Computed values

When Li6Nb2O7 (space group P-1) is calculated with HSE06, the ε_inf is 4.25, the optical index n is 2.06, the Δn is 0.546, the below-gap reflectance is 0.120 and the electronic polarisability is 18.3 Å³ per formula unit.

When GeSiS3 (space group P2_1/c, #14) is calculated with r2SCAN+rVV10, the averaged Ge self-IFC is 94 N/m, the averaged Si self-IFC is 304 N/m and the averaged S self-IFC is 158 N/m.